Simulation summary

single O vacancy near where Al2O3 meets the In-terminated (001) face of InP, 0.1 Å into the amorphous Al2O3 from interface 1, the upper cation-terminated (001) face of InP against Al2O3, at a site bonded to 1 Al + 2 In / TASK (remark: one site in one model; includes a wider rearrangement of the stack; not converged with the cell's size; a lower structure may be missing; the same calculation in HSE06 missed its lab check) / effective correlation energy U (charge +1): -0.35 eV